| formula | symmetry | case | expt. | method | remark | surface energy per unit area [J m⁻²] |
|---|---|---|---|---|---|---|
| Hg3S2Se | Cc | (010) surface, 19.0 Å film | - | DFT-r2SCAN | - | 0.21 |
| 4H-metallic silver(11-20) | P63/mmc, no. 194 | 7.2 Å thick film | Ag (Fm-3m): mean surface energy 1.14 J/m² (crystal-vapor) | HSE03 | doubtful: it includes the strain energy of another functional's geometry | 0.86 |
| Mg-Rh-Ag compound Mg6RhAg | I4/mmm, no. 139 | (100)-oriented surface, 9.1 Å thick film | - | DFT-HSE06 | doubtful: it includes the strain energy of another functional's geometry | 0.94 |
| Zr2Sn | Pnma | (001) surface, 13.7 Å film | - | PET-MAD-S 1.6 (machine-learned potential) | - | 1.81 |
| Ca-La-Pd compound CaLa2Pd2 | P4/mbm, no. 127 | (100)-oriented surface, 11.9 Å thick film | - | r2SCAN+SOC | doubtful: it includes the strain energy of another functional's geometry | 0.91 |
| NiSnSb (nickel tin antimonide) | R-3m, no. 166 | (0001)-oriented surface, 14.1 Å thick film | - | DFT (LDA) | - | 0.62 |
| Pb4 S2 Se3 Sn1(11-20) | R-3m, no. 166 | 4.2 Å thick film | - | DFT-PBEsol | - | 0.26 |
| KBH4 | P42/nmc | (100) surface, 4.6 Å film | - | LAK | doubtful: it includes the strain energy of another functional's geometry | 0.26 |
| Ca-Ag-Ga compound CaAg3Ga3 | P21/m, no. 11 | (010)-oriented surface, 10.9 Å thick film | - | mBEEF | doubtful: it includes the strain energy of another functional's geometry | 0.73 |
| Sc-Pd-Ga compound ScPd7Ga2 | I4/mmm, no. 139 | (100)-oriented surface, 8.0 Å thick film | - | r2SCAN+SOC | doubtful: it includes the strain energy of another functional's geometry | 1.61 |
| Hf-Rh-Au compound Hf2RhAu3 | P4mm, no. 99 | (110)-oriented surface, 4.9 Å thick film | - | PET-OMat-S (machine-learned potential) | - | 1.29 |
| dihafnium nitride(10-10) | P-3m1, no. 164 | 13.9 Å thick film | - | SevenNet-0 (machine-learned potential) | - | 2.00 |
| cesium hexafluoroaurate(V) | R-3m, no. 166 | (11-20)-oriented surface, 12.1 Å thick film | - | PET-MAD-S 1.6 (machine-learned potential) | - | 0.09 |
| Ti-Pd compound TiPd4 | I4/m, no. 87 | (001)-oriented surface, 3.8 Å thick film | - | r2SCAN+SOC | - | 1.78 |
| Ca-Au-Ag-In compound Ca3Au2AgIn3 | P-62m, no. 189 | (10-10)-oriented surface, 20.5 Å thick film | - | vdW-DF3-opt2 | doubtful: it includes the strain energy of another functional's geometry | 0.96 |
| ZrSnS4 | Imma | (110) surface, 10.3 Å film | - | optB88-vdW | - | 0.52 |
| germanium(IV) oxide(100) | Pnma, no. 62 | 9.7 Å thick film | - | DFT-r2SCAN | - | 1.31 |
| Ti-Pt compound TiPt5 | Cmmm, no. 65 | (100)-oriented surface, 5.8 Å thick film | - | AM05 | doubtful: it includes the strain energy of another functional's geometry | 2.60 |
| RbMo3Se3 (rubidium molybdenum selenide) | P63/m, no. 176 | (0001)-oriented surface, 8.9 Å thick film | - | DFT-PBEsol | - | 0.96 |
| Ca1 Mn1 O1 S1(100) | Cmc21, no. 36 | 9.4 Å thick film | - | DFT (LDA) | not the ground state; doubtful: it includes the strain energy of another functional's geometry | 1.00 |
| YSO | Cmce | (110) surface, 10.2 Å film | - | DFT-HSE06 | - | 1.07 |
| Pd2Ni | I4/mmm | (100) surface, 5.4 Å film | - | DFT-PBEsol | - | 2.05 |
| Ir2AuSi2 (iridium gold silicide) | I4/mmm, no. 139 | (101)-oriented surface, 10.4 Å thick film | - | BEEF-vdW | doubtful: it includes the strain energy of another functional's geometry | 1.92 |
| ordered Ta0.5Nb0.5W3(010) | Imm2, no. 44 | 6.7 Å thick film | - | DFT-r2SCAN | - | 3.45 |
| Pd-Ni-Au-In compound PdNiAuIn2 | P3m1, no. 156 | (11-20)-oriented surface, 8.7 Å thick film | - | BLYP | doubtful: it includes the strain energy of another functional's geometry | 0.44 |
| HfZr2NbN4 (hafnium zirconium niobium nitride) | R3m, no. 160 | (11-20)-oriented surface, 7.9 Å thick film | - | DFT-PBEsol | - | 2.84 |
| Zr4CuAs (zirconium copper arsenide) | P4/mcc, no. 124 | (101)-oriented surface, 8.3 Å thick film | - | r2SCAN+SOC | doubtful: it includes the strain energy of another functional's geometry | 1.72 |
| Hf2ZrMo3N6 (hafnium zirconium molybdenum nitride) | P-62m, no. 189 | (10-10)-oriented surface, 4.4 Å thick film | - | PET-OMat-S (machine-learned potential) | - | 1.90 |
| VNiGe (vanadium nickel germanide) | Pnma, no. 62 | (110)-oriented surface, 4.6 Å thick film | - | PET-MAD-S 1.6 (machine-learned potential) | - | 1.79 |
| Fe2Ge (iron germanide) | I4/mmm, no. 139 | (110)-oriented surface, 10.8 Å thick film | - | HISS | doubtful: it includes the strain energy of another functional's geometry | 0.64 |
| tristrontium diarsenide(100) | Immm, no. 71 | 11.4 Å thick film | - | PET-OMAD-S (machine-learned potential) | - | 0.69 |
| Au-Ag-In compound Au3Ag2In | P-6m2, no. 187 | (11-20)-oriented surface, 5.9 Å thick film | - | DFT-PBEsol | doubtful: the cells may differ in a second way, such as a distortion that only some of them made, so their differences needn't come from the stated change | 0.90 |